When the reaction O-H* + Mo(PhEt)2 → O-Mo(PhEt)(PhEt·H)* (Mo(PhEt)2 = bis(ethylbenzene)molybdenum) at a full inhibitor layer of trimethoxy(propyl)silane (bound by Si(nPr)(OMe)3 + H* → SiC5H13O2* + CH4O; 2.8 per nm²) on amorphous SiO<sub>2</sub> surface with an OH density of 4.1 nm⁻² (1.45 nm² cell) is calculated with rev-vdW-DF2//r²SCAN+rVV10 (remark: not checked against measurements; an unconfirmed saddle; one patch of a glass that a learned potential made; the slab has a lower form), the E<sub>TS</sub> relative to the separated reactants is 3.57 eV, the surface reaction barrier starting from the adsorbed state is 4.20 eV and the TS energy on the inhibited surface relative to that on the uninhibited surface, each at its best site is 3.62 eV.
When the reaction Ru(C6H6)(chd)* → Ru(cyclo[CH2CHCHCHCHCH])(C6H6)* + H* on Ru(0001) precovered with 7.5 NH per nm² (1.59 nm² cell, chd: 1,3-cyclohexadiene) is calculated with harmonic transition-state theory on rev-vdW-DF2 (remark: this method missed its lab check on clean surfaces' barriers; may be too fast, as any rise to the separated fragments isn't counted), the log₁₀ of the forward rate constant k<sub>f</sub> (s⁻¹) at 200 °C is 5.0, the log₁₀ of the forward rate constant k<sub>f</sub> (s⁻¹) at 300 °C is 6.3 and the log₁₀ of the forward rate constant k<sub>f</sub> (s⁻¹) at 400 °C is 7.3.